First-principles data

H6 Rh1 Th1 (R-3m); DFT-r2SCAN; absorptive part of the interband relative permittivity at 3 eV: 1.6; absorptive part of the interband relative permittivity at 5 eV: 10
B2 ScCd (Pm-3m); DFT-r2SCAN; absorptive part of the interband relative permittivity at 0.5 eV: 0.76; absorptive part of the interband relative permittivity at 0.75 eV: 3.3; absorptive part of the interband relative permittivity at 1 eV: 12; absorptive part of the interband relative permittivity at 1.25 eV: 21; absorptive part of the interband relative permittivity at 1.5 eV: 21; absorptive part of the interband relative permittivity at 2 eV: 15
Co1 Ga1 Pd1 Ti1 (F-43m); DFT-r2SCAN; absorptive part of the interband relative permittivity at 0.5 eV: 8.5; absorptive part of the interband relative permittivity at 0.75 eV: 31; absorptive part of the interband relative permittivity at 1 eV: 32; absorptive part of the interband relative permittivity at 1.25 eV: 21; absorptive part of the interband relative permittivity at 1.5 eV: 20; absorptive part of the interband relative permittivity at 2 eV: 19
MnNpO4 (Cmmm); r2SCAN+U; absorptive part of the interband relative permittivity at 3 eV: 2.8; absorptive part of the interband relative permittivity at 5 eV: 4.7
hcp Ir (P63/mmc); DFT-r2SCAN; absorptive part of the interband relative permittivity at 0.5 eV: 59; absorptive part of the interband relative permittivity at 0.75 eV: 42; absorptive part of the interband relative permittivity at 1 eV: 40; absorptive part of the interband relative permittivity at 1.25 eV: 42; absorptive part of the interband relative permittivity at 1.5 eV: 28; absorptive part of the interband relative permittivity at 2 eV: 29
Mo5 Nb6 Pt1 (Immm); DFT-r2SCAN; absorptive part of the interband relative permittivity at 0.5 eV: 136; absorptive part of the interband relative permittivity at 0.75 eV: 74; absorptive part of the interband relative permittivity at 1 eV: 52; absorptive part of the interband relative permittivity at 1.25 eV: 49; absorptive part of the interband relative permittivity at 1.5 eV: 50; absorptive part of the interband relative permittivity at 2 eV: 31
Ni1 Pt1 Y1 (P-62m); DFT-r2SCAN; absorptive part of the interband relative permittivity at 3 eV: 13; absorptive part of the interband relative permittivity at 5 eV: 7.4
Pr1 Tl3 (Pm-3m); DFT-r2SCAN; absorptive part of the interband relative permittivity at 3 eV: 11; absorptive part of the interband relative permittivity at 5 eV: 4.8
Ga1 Se2 Te3 Y6 (C2/m); r2SCAN+rVV10; absorptive part of the interband relative permittivity at 3 eV: 5.4; absorptive part of the interband relative permittivity at 5 eV: 8.2
Sc2Pd3Sn2 (R3m); DFT-r2SCAN; absorptive part of the interband relative permittivity at 0.5 eV: 44; absorptive part of the interband relative permittivity at 0.75 eV: 27; absorptive part of the interband relative permittivity at 1 eV: 13; absorptive part of the interband relative permittivity at 1.25 eV: 13; absorptive part of the interband relative permittivity at 1.5 eV: 12; absorptive part of the interband relative permittivity at 2 eV: 19
Co1 Ga4 La1 (Pmma); DFT-r2SCAN; absorptive part of the interband relative permittivity at 3 eV: 20; absorptive part of the interband relative permittivity at 5 eV: 9.9
Cu1 In1 Se3 Ti1 (Cmcm); DFT-r2SCAN; absorptive part of the interband relative permittivity at 3 eV: 9.4; absorptive part of the interband relative permittivity at 5 eV: 9.7
Pt3 Rh1 Sn2 (Pmc21); DFT-r2SCAN; absorptive part of the interband relative permittivity at 0.5 eV: 71; absorptive part of the interband relative permittivity at 0.75 eV: 38; absorptive part of the interband relative permittivity at 1 eV: 29; absorptive part of the interband relative permittivity at 1.25 eV: 36; absorptive part of the interband relative permittivity at 1.5 eV: 33; absorptive part of the interband relative permittivity at 2 eV: 20
Ba2NiPt (R3m); r2SCAN+rVV10; absorptive part of the interband relative permittivity at 3 eV: 6.5; absorptive part of the interband relative permittivity at 5 eV: 4.3
PtGa (Pnma); DFT-r2SCAN; absorptive part of the interband relative permittivity at 3 eV: 12; absorptive part of the interband relative permittivity at 5 eV: 8.6
Mo3 Si4 Ti2 (P21/c); DFT-r2SCAN; absorptive part of the interband relative permittivity at 3 eV: 14; absorptive part of the interband relative permittivity at 5 eV: 10
Ag1 Ba2 Rh3 Sn4 (P-4m2); DFT-r2SCAN; absorptive part of the interband relative permittivity at 0.5 eV: 82; absorptive part of the interband relative permittivity at 0.75 eV: 45; absorptive part of the interband relative permittivity at 1 eV: 31; absorptive part of the interband relative permittivity at 1.25 eV: 21; absorptive part of the interband relative permittivity at 1.5 eV: 15; absorptive part of the interband relative permittivity at 2 eV: 10
In4 Pt4 Y3 (Immm); DFT-r2SCAN; absorptive part of the interband relative permittivity at 3 eV: 12; absorptive part of the interband relative permittivity at 5 eV: 7.0
Al2 Au1 Ba1 Ge1 (I4mm); DFT-r2SCAN; absorptive part of the interband relative permittivity at 0.5 eV: 59; absorptive part of the interband relative permittivity at 0.75 eV: 36; absorptive part of the interband relative permittivity at 1 eV: 20; absorptive part of the interband relative permittivity at 1.25 eV: 16; absorptive part of the interband relative permittivity at 1.5 eV: 14; absorptive part of the interband relative permittivity at 2 eV: 22
Al3 Au4 Cu4 (I4/mmm); DFT-r2SCAN; absorptive part of the interband relative permittivity at 0.5 eV: 65; absorptive part of the interband relative permittivity at 0.75 eV: 75; absorptive part of the interband relative permittivity at 1 eV: 42; absorptive part of the interband relative permittivity at 1.25 eV: 32; absorptive part of the interband relative permittivity at 1.5 eV: 32; absorptive part of the interband relative permittivity at 2 eV: 12
Ag4 Ca1 Si2 (Cmmm); DFT-r2SCAN; absorptive part of the interband relative permittivity at 0.5 eV: 25; absorptive part of the interband relative permittivity at 0.75 eV: 24; absorptive part of the interband relative permittivity at 1 eV: 18; absorptive part of the interband relative permittivity at 1.25 eV: 15; absorptive part of the interband relative permittivity at 1.5 eV: 13; absorptive part of the interband relative permittivity at 2 eV: 11
Ag2 Cu7 (I4/mmm); DFT-r2SCAN; absorptive part of the interband relative permittivity at 0.5 eV: 24; absorptive part of the interband relative permittivity at 0.75 eV: 12; absorptive part of the interband relative permittivity at 1 eV: 4.2; absorptive part of the interband relative permittivity at 1.25 eV: 1.9; absorptive part of the interband relative permittivity at 1.5 eV: 1.6; absorptive part of the interband relative permittivity at 2 eV: 6.3
Mg1 Pd4 Y1 Zn2 (R-3m); DFT-r2SCAN; absorptive part of the interband relative permittivity at 3 eV: 8.3; absorptive part of the interband relative permittivity at 5 eV: 5.2
Ir2 Ru1 Te6 (C2/m); DFT-r2SCAN; absorptive part of the interband relative permittivity at 3 eV: 21; absorptive part of the interband relative permittivity at 5 eV: 8.4